Calculations on NiPt₂Co (#123) with vdW-DF-cx (remark: doubtful: it includes the strain energy of another functional's geometry) yield a Ni₃Co–Pt₃Co mixing energy (Pm3̄m endmembers as reference) of -44.20 meV atom⁻¹.